Computed values

| Crystal | Space group | System | Method | Remark | Result | measured |
|---|---|---|---|---|---|---|
| TaMoS3Se | P-3m1, no. 164 | uniaxially strained by -1.2% along [11-20] | PBE+D3(BJ) | - | cell volume per atom 18.5 A^3/atom | - |
| w-aluminium nitride | - | +1% equibiaxial strain in (10-10) | DFT-PBE | - | lattice parameter c 5.067 Å; volumetric mass density 3.157 g/cm³; average nearest-neighbour interatomic distance 1.906 Å; minimum first-shell distance around Al 1.906 Å; maximum first-shell bond length around aluminum 1.926 Å; lattice strain Δd/d0 of the (10-10) planes -0.588 % | unstrained AlN (hcp, P63mc): a = 3.11, c = 4.975 Å; unstrained AlN (wurtzite, P63mc): density 3230 kg/m³ (300 K) |
| cubic sodium metatantalate | Pm-3m, no. 221 | +2% equibiaxial strain in (001) | DFT-PBEsol | doubtful | conduction-band effective mass 0.40 m0 | - |
| CSi2 | P-3m1, no. 164 | - | revPBE | - | density of states N(E) averaged over approximately EF ± 0.2 eV 0.154 states/eV per atom | - |
| InAlAsSb | R3m, no. 160 | - | r2SCAN+rVV10 | doubtful: it includes the strain energy of another functional's geometry | formation energy from the elements -0.26 eV atom⁻¹ | - |
| MoSSe | P-6m2, no. 187 | +0.8% equibiaxial strain in (0001) | PBE+D3(BJ) | - | lattice strain Δd/d0 of the (0001) planes -0.288 % | - |
| TaCuAl10 | R-3, no. 148 | uniaxially strained by +2% along [0001] | DFT-PBEsol | - | lattice parameter c 26.87 Å; volumetric mass density 4.505 g/cm³; average nearest-neighbour interatomic distance 2.750 Å; minimum first-shell distance around Ta 2.793 Å; maximum first-shell bond length around tantalum 2.855 Å; avg. transverse strain εT -0.735 % | - |
| Sn2BiTaO6 | Amm2, no. 38 | - | DFT (LDA) | - | conduction-band effective mass 0.89 m0 | - |